First-principles data

ReMoS2Te2 (space group Imm2), niobium incorporated on the molybdenum sublattice, site fraction 1/4 by r²SCAN -> electronic DOS in a window of about ±0.4 eV centered on the Fermi energy 0.433 states/eV per atom